Computed values

- Au3BiInSb (No. 11), (010) slab, 4.1 Å thick film: DFT-HSE06 density of states within about 0.2 eV of the Fermi energy 0.284 states/eV per atom
- zinc-blende InSb (F-43m), W substituting for In, 1 in 16: DFT-r2SCAN (remark: doubtful: the moment doesn't fit the electron count, so bands are partly filled on this k-mesh) total magnetization of the cell 1.25 Bohr magnetons, largest local magnetic moment (spin contribution) 0.868 Bohr magnetons
- BaBi3Pd2 (No. 166), neutral missing palladium atom (next to 6 Bi), 24 atoms per supercell, pure elements as reference: DFT-HSE06 (remark: doubtful: it includes the strain energy of another functional's geometry) formation energy E_f 1.78 eV
- BaCu2HfSe4 (I222), (100) surface, 12.6 Å film: sX-LDA electron affinity (EA) 3.98 eV
- Fr2TeS2 (Cmc21), (110) surface, 19.2 Å film: TASK E_vac − E_VBM 3.41 eV
- CuGaIrZn (No. 119), (100) slab, 9.5 Å thick film: LDA+SOC electron work function 4.73 eV
- HfNb2Se6, Ta substituting for Nb in a sheet, 1 in 6: HISS (remark: doubtful: the cells may differ in a second way, such as a distortion that only some of them made, so their differences needn't come from the stated change) density of states within about 0.4 eV of the Fermi energy 0.076 states/eV per atom
- Co3Ni2Pd (No. 123): PET-OMat-S (machine-learned potential) G_VRH 88.00 GPa, Young's modulus E in the Hill approximation 226.6 GPa, elastic stiffness constant C11 338.6 GPa, elastic stiffness constant C12 77.37 GPa, elastic stiffness constant C13 135.3 GPa, elastic stiffness constant C33 234.0 GPa
- H6K3Re (No. 225): PBEsol+SOC net magnetization 0.19 μB/atom
- BaAg2SiSe2Te2 (Fmm2), (110) surface, 7.3 Å film: rMS-RPBEl electron affinity (EA) 3.21 eV
- IrNdSi3 (No. 107): DFT-PBEsol unit-cell parameter a 4.184 Å, lattice constant c 9.805 Å, density 8.141 g/cm^3, average nearest-neighbor distance 2.494 Å, minimum nearest-neighbour distance 2.340 Å
- BiSO (I4/mmm): DFT-r2SCAN unit-cell parameter a 3.929 Å, lattice constant c 14.69 Å
- titanium trisulphide (No. 11), lanthanum substitutional on titanium, 1 of 8 replaced: DFT-r2SCAN total magnetization of the cell 1 Bohr magnetons, largest local magnetic moment (spin contribution) 0.094 Bohr magnetons
- indium trichloride, yttrium substitutional on indium in a sheet, 1 of 8 replaced: DFT-HSE06 electron affinity (EA) 3.79 eV
- copper(II) oxide (No. 129): r2SCAN+D3(BJ) density of states within about 0.4 eV of the Fermi energy 0.467 states/eV per atom
- MgO5Zn4 (No. 71): BLYP average electron effective mass 0.23 mₑ
- LaPdCuSn2 (Cmme), Co substituting for Pd, 1 in 6: DFT-PBEsol substitution energy E_sub 0.99 eV
- Ga3AlSeTe5 (Cm), Sb substituting for Se, 1 in 5: DFT-HSE06 (remark: doubtful: it includes the strain energy of another functional's geometry) substitution energy E_sub 1.56 eV
- CuSe2Y (No. 10): DFT-PBEsol enthalpy of formation -1.24 eV/atom
- Sr2MnGe2O7 (P-421m), neutral O vacancy (site 1 of 3), 48-atom cell: r2SCAN+rVV10 total magnetization of the cell 20 Bohr magnetons, largest local magnetic moment (spin contribution) 4.205 Bohr magnetons
- Al4Pt3Rh (No. 229): RPA@r2SCAN enthalpy of formation -0.97 eV/atom
- Co4IrTi (No. 216): WC density of states within about 0.4 eV of the Fermi energy 1.287 states/eV per atom, spin polarisation near the Fermi level -53.31 %, largest local magnetic moment (spin contribution) 1.528 Bohr magnetons
- oP10-chromium tetraboride, (001) slab, 7.1 Å thick film: DFT (LDA) net magnetization 0.10 μB/atom
- Cr2GeMnSe6 (No. 146), neutral missing chromium atom (site 2 of 2), 30 atoms per supercell, pure elements as reference: DFT-PBEsol formation energy E_f 1.04 eV